Computed values

Q: What does HSE06 give for In incorporated on the Bi sublattice in rhombohedral Bi2Se3?
A: The nearest-neighbour In–Se distance, charge state 0 is 2.72 Å and the Δr(In) from the lattice site, q = 0 is 0.09 Å.